formula	symmetry	case	functional	remark	surface energy σ [J m-2]
Ti3TaW4	Cmm2	(010) surface, 9.0 Å film	HISS	doubtful: it includes the strain energy of another functional's geometry	3.02